compound, case, functional, remark, r(C···H) of the scissile bond in the transition structure [Å], "imaginary frequency of the transition state (magnitude, rigid slab) [1/cm]", Bader charge on the adsorbate in the transition state (net) [e], ΔZPE‡ (forward) [eV]
(CH3)2NNH2* → CH3N(CH2)NH2* + H* on Ir(111) precovered with 7.8 NH/nm², A = 1.03 nm², rev-vdW-DF2, the layer has a lower arrangement that the search missed, 1.53, 891, -0.06, -0.16
reaction Ni(EtCp)2* → Ni(cyclo[C(CHCH3)CHCHCHCH])(EtCp)* + H* on Al/Ni-terminated NiAl(110) precovered with 7.3 CH3 per nm², A = 1.64 nm², rev-vdW-DF2, -, 1.72, 552, 0.07, -0.19